Computed values

- diamond(001) contacted by HfW₂: r2SCAN with HSE06 band edges (remark: this method failed its lab check) φBn 3.95 eV, φBp 1.34 eV
- F-terminated diamond(001) contacted by ZrZn₂: r2SCAN with HSE06 band edges (remark: this method failed its lab check) φBn 0.56 eV, φBp 4.74 eV
- Zr3Si2 on CdSe(000-1): r2SCAN with HSE06 band edges (remark: this method failed its lab check) φBn 0.13 eV, φBp 1.28 eV
- Si(111) contacted by TiSi, with In segregation: r2SCAN with HSE06 band edges (remark: this method failed its lab check) φBn 0.51 eV, φBp 0.61 eV
- Ni on β-Ga2O3(001): r2SCAN with HSE06 band edges (remark: this method failed its lab check) φBn 1.00 eV, φBp 3.19 eV; vs lab value: Ni on Ga2O3 (β): Schottky barrier for electrons 1.1 eV (298 K, Ni/Au contact, ideality factor 1.08)
- NiSi2 on Si(111), with segregated Li: r2SCAN with HSE06 band edges (remark: this method failed its lab check) φBn 0.14 eV, φBp 0.98 eV
- P-3m1 Co2AlSi2(11-20) on Pbam PbZrO3(100): r2SCAN+rVV10 with HSE06 band edges (remark: this method failed a lab check: a barrier's change between two metals on one substrate) φBn 1.76 eV, φBp 1.78 eV
- amorphous B0.6Be0.4O1.3 on 4H-SiC: r2SCAN with hybrid band edges (remark: a learned potential made the glass; this method failed a lab check: barrier for electrons) CBM of B₀.₆Be₀.₄O₁.₃ relative to 4H-SiC 2.271 eV
- film of a-Hf₀.₆Ga₀.₄O₁.₈ on GaN: r2SCAN with hybrid band edges (remark: a learned potential made the glass; this method failed a lab check: barrier for electrons) CBM of Hf₀.₆Ga₀.₄O₁.₈ relative to GaN 1.485 eV
- ZrOs2 on GaN(0001): r2SCAN with HSE06 band edges (remark: this method failed its lab check) φBn 0.67 eV, φBp 2.48 eV
- Ga₂AsSb(001) contacted by La: r2SCAN with HSE06 band edges (remark: this method failed a lab check: a barrier's change between two contacts on one III–V crystal; this method failed a lab check: a barrier's change between two nitrides or other such compounds on Si or Ge) φBn -0.21 eV, φBp 0.62 eV
- ZnO(0001) contacted by NiAs₂: r2SCAN with HSE06 band edges (remark: this method failed its lab check) φBn -0.09 eV, φBp 2.59 eV
- hexagonal Pr(0001)/trigonal La₂O₃(0001) interface: r2SCAN+rVV10 with HSE06 band edges (remark: this method failed a lab check: a barrier's change between two metals on one substrate; 4f levels left out) φBn 0.93 eV, φBp 4.35 eV
- Ir2P on Si(111): r2SCAN with HSE06 band edges (remark: this method failed its lab check) φBn 0.66 eV, φBp 0.46 eV
- Ga₂AsP(110) contacted by BePd: r2SCAN with HSE06 band edges (remark: this method failed its lab check) φBn 1.03 eV, φBp 0.78 eV
- β-Ta₂N(0001)/α-ThSiO₄(110) interface: r2SCAN+rVV10 with HSE06 band edges (remark: this method failed a lab check: a barrier's change between two metals on one substrate) φBn 1.97 eV, φBp 4.83 eV
- bcc Nb(100)/tetragonal Ba₄As₂O(001) interface: r2SCAN+rVV10 with HSE06 band edges (remark: this method failed a lab check: a barrier's change between two metals on one substrate) φBn -0.06 eV, φBp 1.20 eV
- NaCl-type ThGe(100)/monoclinic MgWO₄(010) interface: r2SCAN+rVV10 with HSE06 band edges (remark: this method failed a lab check: a barrier's change between two metals on one substrate) φBn 0.31 eV, φBp 4.50 eV
- film of RuAl(110) on Sr-terminated SrZrO₃(101): r2SCAN+rVV10 with HSE06 band edges φBn 1.75 eV
- diamond(111) contacted by HfSn: r2SCAN with HSE06 band edges (remark: this method failed its lab check) φBn 3.83 eV, φBp 1.47 eV
- fcc Au(110)/orthorhombic BaMgF₄(010) interface: r2SCAN+rVV10 with HSE06 band edges (remark: this method failed a lab check: a barrier's change between two metals on one substrate) φBn 3.69 eV, φBp 5.77 eV
- B_Si at the WSi₂(110)/Si(111) interface, 1.95 x 10^14 cm^-2: HSE (remark: a lone dopant may differ; an idealized interface; the same calculation in r2SCAN failed its lab check) Schottky barrier height for electrons, φBn 0.95 eV, Schottky barrier height to p-type material, φBp 0.21 eV
- amorphous SnTiO4 on GaN: r2SCAN with hybrid band edges (remark: a learned potential made the glass; this method failed a lab check: barrier for electrons) CBM of SnTiO₄ relative to GaN 0.172 eV
- tetragonal Ta₂Ni(211)/orthorhombic Cs₂S₃(110) interface: r2SCAN+rVV10 with HSE06 band edges (remark: this method failed a lab check: a barrier's change between two metals on one substrate) φBn 1.82 eV, φBp 0.60 eV
- InGaP₂(001) contacted by VRh: r2SCAN with HSE06 band edges (remark: this method failed its lab check) φBn 0.56 eV, φBp 1.18 eV
- InGaP₂(110) contacted by AuCu₃: r2SCAN with HSE06 band edges (remark: this method failed its lab check) φBn 0.94 eV, φBp 0.80 eV
- TaSi2 on Si(110), with segregated In: r2SCAN with HSE06 band edges (remark: this method failed its lab check) φBn 0.49 eV, φBp 0.62 eV
- CdZnTe₂(110) contacted by Re₃B: r2SCAN with HSE06 band edges (remark: this method failed its lab check) φBn 0.29 eV, φBp 1.18 eV
- diamond(001) contacted by ZrRuSi: r2SCAN with HSE06 band edges (remark: this method failed its lab check) φBn 4.01 eV, φBp 1.28 eV
- film of NiAl(110) on corundum-type Al₂O₃(0001): r2SCAN+rVV10 with HSE06 band edges φBn 4.59 eV
- Pt(111) on AlF3(11−20) (rhombohedral trifluoride structure): r2SCAN+rVV10 with HSE06 band edges φBn 2.47 eV
- AlGaN₂(0001̄) contacted by LaRh₂: r2SCAN with HSE06 band edges (remark: this method failed its lab check) φBn 1.74 eV, φBp 2.45 eV